First-principles data

| Compound | Space group | System | Method | Mean density of states in a window of roughly ±0.2 eV centred on EF [states/eV per atom] |
|---|---|---|---|---|
| Sc3CoAl3Sn2(10-10) surface | #189 | film 18.0 angstroms in thickness | r2SCAN meta-GGA | 0.379 |
| WRhPt(110) surface | #44 | film 8.9 angstroms in thickness | r2SCAN meta-GGA | 0.850 |